Simulation summary

r2SCAN+D3(BJ)-ATM predicts that the (10$\bar{1}$1) surface plane of yttrium scandate (YScO$_{3}$) [R$\bar{3}$, no. 148] (thickness t = 13.6 Å) has a calculated E$_{g}$^dir of 3.765 eV.
MS0 gives the (001) surface of BaSnS3 [Pnma] (21.8 Å film) a calculated E$_{g}$^dir of 1.462 eV.
DFT (PBEsol) gives the (110) surface plane of TlCuZrSe$_{3}$ [Cmcm, no. 63] (thickness t = 11.0 Å) a calculated E$_{g}$^dir of 0.756 eV.
GW (G0W0@r2SCAN) gives a two-dimensional crystal of InNbO$_{3}$ [R$\bar{3}$, no. 148] (2 monolayers) a calculated E$_{g}$^dir of 2.975 eV.
HSE06 hybrid DFT gives a slab model of the (010) surface of BeZnSe$_{2}$ (approximately 8 Å thick, {110} in cubic notation) a calculated E$_{g}$^dir of 3.601 eV.
DFT-LDA predicts that Pb$_{3}$Sn$_{2}$S$_{2}$Te$_{3}$ [Cm, no. 8] (remark: doubtful: the gap is so narrow that the bands may be crossed or inverted) has a calculated E$_{g}$^dir of 0.131 eV.
GW (G0W0@r2SCAN) predicts that the (110) surface of Pb3SnSe4 [P4/mmm] (9.1 Å film) has a calculated E$_{g}$^dir of 0.922 eV.
DFT-LDA predicts that the (010) surface plane of yttrium sesquisulfide (Y$_{2}$S$_{3}$) [Pnma, no. 62] (thickness t = 5.7 Å) has a calculated E$_{g}$^dir of 1.752 eV. In experiments on bulk Y2S3 (monoclinic, P21/m), the band gap is 2.58 eV.
HSE06 hybrid DFT gives the (11-20) surface of RbHgTlCl6 [P312] (3.4 Å film) a calculated E$_{g}$^dir of 4.145 eV.
HSE06 hybrid DFT predicts that the (11$\bar{2}$0) surface plane of Y$_{2}$CF$_{2}$ [P$\bar{3}$m1, no. 164] (thickness t = 9.1 Å) has a calculated E$_{g}$^dir of 1.633 eV.
evGW0@PBEsol gives a sheet of WMoSe2Te2 [Cm] (1 layer) a calculated E$_{g}$^dir of 1.999 eV.
HISS gives the (010) surface plane of scandium(III) telluride (Sc$_{2}$Te$_{3}$) [Immm, no. 71] (thickness t = 11.5 Å) a calculated E$_{g}$^dir of 1.582 eV.
HSE06 hybrid DFT gives RbBrF6 [R-3m] a calculated E$_{g}$^dir of 5.403 eV.
HSE06 hybrid DFT predicts that the (11-20) surface of CaHfN2 [R-3m] (11.4 Å film) has a calculated E$_{g}$^dir of 1.628 eV.
r2SCAN meta-GGA predicts that AlBiO$_{4}$ [Cmmm, no. 65] has a calculated E$_{g}$^dir of 0.439 eV.
HSE12s gives SbSeCl [P2$_{1}$/m, no. 11] a calculated E$_{g}$^dir of 1.604 eV.